When a neutral Sb-site vacancy (site 1 of 2) in orthorhombic Y₄Sb₃S (Cmmm) (32-atom supercell, referenced to the pure elements) is calculated with PET-MAD-S 1.6 (machine-learned potential), the defect formation energy is 3.58 eV. We ran r2SCAN+D3(BJ) on the neutral H interstitial in trigonal In₂NP (P3m1) (36-atom supercell, referenced to the pure elements) (remark: doubtful) and found that its defect formation energy is -0.27 eV. When a neutral Se-site vacancy (site 2 of 3) in monoclinic CsAgPSe₃ (P2₁/c) (24-atom supercell, referenced to the pure elements) is calculated with DFT (PBEsol), the defect formation energy is 0.84 eV. When a neutral Ta vacancy (site 3 of 3) in Ta3MoAs3P (Cm) (24-atom cell, from the pure elements) is calculated with DFT (PBEsol), the defect formation energy is 2.47 eV. When neutral As on the In site (site 2 of 3) in trigonal In₃Al₃P₂As₄ (P3m1) (48-atom supercell, referenced to the pure elements) is calculated with hybrid DFT (HSE06), the defect formation energy is 1.97 eV. When a neutral O interstitial in La3Zn8In3 (C2/m) (28-atom cell, from the pure elements) is calculated with optPBE-vdW (remark: doubtful: it includes the strain energy of another functional's geometry), the defect formation energy is -3.25 eV. We ran SOGGA on a neutral As-on-Sb antisite (site 2 of 3) in In7GaAs5Sb3 (Pm) (32-atom cell, from the pure elements) (remark: doubtful: it includes the strain energy of another functional's geometry) and found that its defect formation energy is -0.19 eV. We ran DFT (r2SCAN) on a neutral Ir-site vacancy (site 1 of 3) in orthorhombic Ir₅In₃ (Cmmm) (32-site supercell, μ_In at the In-rich limit) and found that its defect formation energy is 0.49 eV.